Computed values

## H-covered Ge(001)-2×1, strained by −3.0% in its plane, reaction H* + H* → H2(g) (recombinative desorption; both atoms leave one Ge atom) with both atoms from the first of two neighbouring top atoms that aren't dimerised (GeH-H and GeH-H), 2.41 nm² cell
r2SCAN+rVV10 results
remark: this method missed its lab check on barriers
activation barrier: 1.66 eV
activation energy of the reverse reaction starting from the adsorbed products: 0.61 eV